Mg8B5N10I in Imma, point defect B_N, Wyckoff position 16j (0.14, 0.12, 0.1), chemical potential limit giving the lowest defect formation energy / r²SCAN with HSE06 band edges (remark: further charges may be stable) / formation energy at the VBM for charge state -2: 10.94 eV